Computed values

The (10-10) surface of IrAl3 (P63/mmc) (Na3As-type structure, 18.5 Å slab, relaxed in the 1×1 cell, a cut that shares one atomic plane's atoms between the two sides, with Al outermost on both sides, for the Al atom 1.24 Å below the outermost atom) was studied in r2SCAN, where its z − z_bulk (z along the outward surface normal) equals -0.07 Å, its in-plane shift Δr∥ from the bulk lattice site equals 0.02 Å, its q_Bader equals 1.34 e and its nearest Al–Ir separation equals 2.57 Å.

The reaction O-BCl2* + H2 → O-BHCl* + HCl (co-reactant's ligand exchange; following O-H* + BCl3 → O-BCl2* + HCl; the grafted B is bonded to one O of the surface) on α-cristobalite SiO₂(101) with a single-silanol surface concentration of 4.9 × 10¹⁴ cm⁻² (1.63 nm² cell) was studied in r²SCAN+rVV10, where its ε_HOMO of the starting slab relative to the vacuum level equals -8.25 eV, its slab ε_LUMO referenced to the vacuum level (before reaction) equals -1.65 eV and its change in the supercell dipole moment along the outward surface normal from the pre-reaction surface to the TS equals 0.04 e Å.

Within DD-r²SCAN, V_In–V_O in bixbyite indium oxide (on the In site with 6 O neighbours at a mean 2.19 Å, net spin 2 μB at charge +3 and 1 μB at charge +2) (remark: the same atoms are lower as another defect; such barriers missed their lab check, and real ones can be far lower) is found to have a classical e⁻ capture barrier (CCD curve crossing, q_initial = +3) of 0.47 eV and a Marcus-theory energy barrier to electron capture, initial charge +3 of 0.51 eV.

the gas-phase protolysis Ga(OH)2F + H2O → Ga(OH)3 + HF was studied in collision-limit rate theory on r²SCAN-D4//ωB97X-D3(BJ) (remark: the same calculation in ωB97M-V missed its lab check on rates; no saddle was found, and the real rate may be far lower), where its upper bound on log10(k∞/cm³ molecule⁻¹ s⁻¹) at 100 °C equals -13.9, its upper bound on log10(k∞/cm³ molecule⁻¹ s⁻¹) at 200 °C equals -13.0, its upper bound on log10(k∞/cm³ molecule⁻¹ s⁻¹) at 300 °C equals -12.3 and its upper bound on log10(k∞/cm³ molecule⁻¹ s⁻¹) at 400 °C equals -11.9.

An N atom (in C6H14N; bonded to 2 C, and to Al of the surface) of the adsorbed product of the step SiH3(NiPr2) → SiH3* + NiPr2* on clean (101̄0) surface of AlN (coverage 1.08 per nm²) was studied in r²SCAN+rVV10 (remark: the product may have lower forms), where its shortest N–C bond length equals 1.49 Å, its max. N-C bond distance equals 1.51 Å, its adsorbate–substrate bond distance d(N–Al) equals 1.91 Å and its Δz above the uppermost heavy atom of the adsorbate-free surface equals 2.1 Å.

the aqueous cleavage of the W-O bond of WO2(OH)-OWO2OH (a cluster model of WO3) by oxalic acid (3 further explicit waters, etchant at 1 mol/L, a path on which the metal first binds the new group) was studied in ωB97M-V/SMD//B3LYP-D4 (remark: this method missed its lab check; no saddle was found, so a constrained structure stands in for it; includes the metal's uptake of water; the metal may hold too few waters; forms with a further bridge, which can be much lower, were left out), where its Eel(TS2, W–O forming) − Eel(separated reactants) equals -93.4 kJ/mol.

the reaction Ru(CH2CHCH2)2(cod)* + H* → Ru(CH2CHCH2)(cod)* + CH3CHCH2* on Ru(0001) precovered with 10.1 H per nm² (1.59 nm² cell, cod: 1,5-cyclooctadiene) was studied in RPBE//rev-vdW-DF2 (remark: the search may have missed a lower arrangement of the layer; only an estimate, as no saddle converged; the clean surface's cell may differ in width), where its coverage-induced shift of the transition-state energy from its clean-surface value, both relative to the gas phase equals 0.30 eV.

Ge on Si's site next to P on Si's site in beta-Si3N4 (P63/m) (net spin 1 μB at charge 0 and 0 μB at charge -1, in a metastable form at charge -1) was studied in HISS (remark: one charge is never the lowest (negative U); such values missed their lab check), where its lattice relaxation energy in charge state 0, starting from the relaxed structure of charge state -1 equals 1.75 eV, its dimensionless Huang–Rhys coupling constant S for the defect relaxing in charge state 0 from its charge -1 geometry equals 40, its ħω_eff, charge state q = 0, along the 0/-1 configuration coordinate equals 40 meV, its lattice relaxation energy in charge state -1, starting from the relaxed structure of charge state 0 equals 1.40 eV, its dimensionless Huang–Rhys coupling constant S for the defect relaxing in charge state -1 from its charge 0 geometry equals 32 and its ħω_eff, charge state q = -1, along the 0/-1 configuration coordinate equals 39 meV.

The reaction O(surface) + 2 HCl(g) → 2 Cl(surface) + H2O(g) on rearranged form of bare monoclinic ZrO2(001), after replacing 2.8 O per nm² by 2 Cl each (1.07 nm² cell) was studied in r²SCAN+rVV10 (remark: not checked against measurements; a rebuilt layer, which a real surface needn't reach), where its average reaction energy from zero to this coverage equals -1.97 eV and its mean ΔE_rxn from 0.9 nm⁻² up to this coverage equals -1.45 eV.

A metal with a share of the trapped electrons at an O vacancy holding one H (charge -1; with two electrons trapped on metals) in amorphous indium gallium oxide with an atomic In:Ga ratio of 1:5 was studied in HSE06 on r²SCAN geometries (remark: such values missed their lab check, which had only other elements; a learned potential made the glass; some sites may ionize in a larger cell; some sites include a lasting rearrangement of the glass; most sites are probably less stable than at charge +1), where its average absolute ¹¹⁵In quadrupole coupling constant C_Q over 13 sites occupied by In equals 333 MHz, its smallest ¹¹⁵In NMR quadrupolar coupling magnitude C_Q among 13 sites where the atom in question is indium equals 125 MHz, its max. absolute ¹¹⁵In QCC (C_Q, 13 In sites) equals 483 MHz and its SD (1σ) of abs(C_Q) for ¹¹⁵In over 13 In sites equals 87 MHz.

Within HSE06 ΔSCF on r²SCAN+rVV10 geometries, an O atom (in Cl3HMoO; bonded to H and Mo, and to Hf of the surface) of the adsorbed product of the step O-MoCl4* + H2O → O-MoCl3(OH)* + HCl (earlier: MoCl5 binds at O-H and loses Cl as HCl) on hydroxylated m-HfO₂(1̄11) with terminal and bridging OH coverages of 2.3 and 2.3 nm⁻² (coverage 0.76 per nm²) (remark: its lab check passed, but had no case like this; the product may have lower forms) is found to have an O 1s core-level binding energy (CLBE, from the surface's pre-adsorption vacuum level, aligned to one measured peak) of 536.88 eV and an EB(O 1s) − EB(substrate O 1s) of 1.69 eV.

An In atom (with a share of the trapped electrons; neighbours O at 2.08, 2.17 and 2.19 Å; nearest metal In at 2.93 Å; 2.66 Å from the defect) at interstitial H (charge -1; as a hydroxyl; nearest metals In at 2.6 Å, In at 2.6 Å, In at 2.7 Å, In at 2.8 Å and In at 3.1 Å) in amorphous indium gallium zinc oxide with an atomic ratio of In:Ga:Zn = 10:1:1 was studied in LAK ΔSCF on r²SCAN geometries (remark: not checked against measurements; a learned potential made the glass; it may ionize in a larger cell; metals trap two of the electrons, and in HSE06 such forms are almost never as stable as charge +1; without the cell's charged background, about 0.2 eV higher per unit of positive charge), where its In 3d core-level binding energy shift relative to the In average in the defect-free film equals -0.11 eV.

Within PBEsol ΔSCF on r²SCAN+rVV10 geometries, a surface Al atom (bonded to 4 O; 3.0 Å below the adsorbate-free surface's top heavy atom) beside reacted Mo(NtBu)2(NMe2)2 (turned into C12H31MoN4 (with H from the slab, on O)) on amorphous Al₂O₃ bearing 7.2 OH groups per square nanometer (coverage 0.45 per nm²) (remark: its lab check passed, but had no case like this; one small patch, and a learned potential made the glass; the surface is metastable, as it has a lower form; its calibration, in a metal, may not carry over; other products may be lower) is found to have an Al 2p3/2 core-level binding energy (CLBE, from the surface's pre-adsorption vacuum level, aligned to one measured peak) of 79.12 eV.

gaseous TeCl(SH) (name: chloro(sulfanyl)tellurium) was studied in binary-encounter-Bethe (BEB) theory on G0W0 levels//ωB97X-D3(BJ) (remark: not checked against measurements), where its electron energy at the ionization cross section maximum equals 58 eV.

Within r²SCAN-D4//ωB97X-D3(BJ), the gas-phase dissociative ionization e⁻ + SnMe(NMe2)3 → SnMe(NMe2)2 + NMe2⁺ (rearranged) + 2 e⁻ (remark: not checked against measurements) is found to have a minimum energy thermochemically required for the reaction at 0 K of 8.08 eV.

Within optB86b-vdW on r²SCAN geometries, dissolved Re in Zr (P63/mmc) (remark: the same calculation in r2SCAN missed its lab check on differences between solutes) is found to have an equilibrium vacancy-mechanism diffusion activation energy Q, measured from its lowest-energy site of 2.90 eV.